{"compound": "diffusion of Mo in the plane of the coincidence interface of Ir(111) with Si-terminated 3C-SiC(111)", "system": "lattices matched 4:3 by surface cells, in-plane rotation 30°, SiC lattice strained to fit by 1.9% and 1.9%", "method": "r2SCAN meta-GGA", "remark": "this method missed its lab check; an idealized interface", "Arrhenius activation energy for diffusion along [-101], including any point-defect formation term [eV]": 4.18, "Arrhenius activation energy for diffusion along [1-21], including any point-defect formation term [eV]": 4.18, "activation energy difference relative to bulk diffusion, along the easiest direction [eV]": -0.45, "activation enthalpy of s·δ·D_gb relative to volume diffusion, lowest-energy direction [eV]": -0.49}
{"compound": "4H-CSi", "system": "Mg(Si)–N(C) center, 4H polytype, charge +1, spin 1, on the hexagonal site of C and the quasi-cubic site of Si, about Cs symmetry, nucleus: Si with 4 C at 1.85 to 1.88 Å, 1.85 Å from the atom with the most spin, mean of 2 alike, the lower in isotropic coupling's size of 2 such", "method": "r2SCAN on HSE06 geometries", "remark": "the isotropic part lacks core polarization", "²⁹Si a_iso [MHz]": 11.1, "silicon-29 dipolar hyperfine coupling constant (A∥ − A_iso)/2 [MHz]": -0.52}
{"compound": "gas-phase ligand exchange CoCp2 + Al(CH3)3 → Co(CH3)Cp + Al(CH3)2Cp", "method": "ωB97M-V//ωB97X-D3(BJ)", "remark": "not checked against measurements", "enthalpy of TS 1 of 2 at 298 K relative to the separated reactants, quartet surface [kJ/mol]": 16.4}
{"compound": "monoclinic HfO2", "system": "N(O)–Ta(Hf) center, at the O site with 3 Hf neighbors (average distance 2.08 Å), spin moment 1 μB in the +3 charge state and 0 μB in the +2 charge state, with the +2 charge state in a metastable structure", "method": "r2SCAN meta-GGA", "remark": "one charge is never the lowest (negative U); the pair isn't bound at some charges; the host also self-traps holes; such energies were too low in their lab check", "Franck-Condon photoionization energy for hole release from charge +3 [eV]": 2.22}